DFT results

At the MS-PBEl level, a Ga_Co center in L21 Co₂FeAl (on 1 of 16 sublattice sites) shows a near-Fermi-level density of states (DOS, window half-width ≈ 0.4 eV) of 0.295 states/eV per atom, a spin polarization around the Fermi energy of 30.98 %, a total magnetic moment per cell of 40.11 μ_B and a maximum atom-resolved spin moment of 2.853 μ_B. At the SOGGA level, Cr substituting for In in CuAu-ordered CuInS2 (P-4m2) (1 in 8) shows a total magnetic moment per cell of 2.926 μ_B and a maximum atom-resolved spin moment of 2.838 μ_B.